Simulation summary

YHfB₄ (space group P-3m1), Zr on the Hf site, 1 in 9; r2SCAN; substitution energy E_sub: 0.06 eV
CeNi2Al3 (space group P6/mmm), Sr substituting for Ce, 1 in 6; MS1 (remark: doubtful: it includes the strain energy of another functional's geometry); substitution energy E_sub: 1.55 eV
Bi₃SeS₃ (space group P2₁/m), Cl on the Se site, 1 in 4; LDA (remark: doubtful); substitution energy E_sub: -0.61 eV
chalcopyrite ZnSnP₂, Bi on the P site, 1 in 16; PBEsol; substitution energy E_sub: 1.15 eV
MgZr₁₂Al₃ (space group P4/mmm), Pb on the Al site (site 2 of 2), 1 in 6; r²SCAN+rVV10 (remark: doubtful: it includes the strain energy of another functional's geometry); substitution energy E_sub: 0.31 eV
rock salt SnTe, Tl on the Sn site, 1 in 16; PBEsol (remark: doubtful); substitution energy E_sub: 0.17 eV
Y3RhSi3 (space group P-1), Ag substituting for Rh, 1 in 4; PBEsol; substitution energy E_sub: 1.62 eV
YSI, Se substituting for S in a sheet, 1 in 12; PBEsol; substitution energy E_sub: 0.49 eV
TaW3MoN5 (space group P3m1), O substituting for N (site 1 of 5), 1 in 20; HSE06; substitution energy E_sub: -0.15 eV
VSiSb (space group P4/nmm), Mo on the vanadium site, 1 in 8; HSE06; substitution energy E_sub: 0.37 eV
HfZr₃NbS₁₀ (space group P3m1), Se on the S site (site 7 of 10), 1 in 30; rev-vdW-DF2; substitution energy E_sub: 0.59 eV
Ga₇P₂As₂Sb₃ (space group Cm), Ge on the Sb site (site 1 of 3), 1 in 9; r²SCAN-L (remark: doubtful: it includes the strain energy of another functional's geometry); substitution energy E_sub: 0.28 eV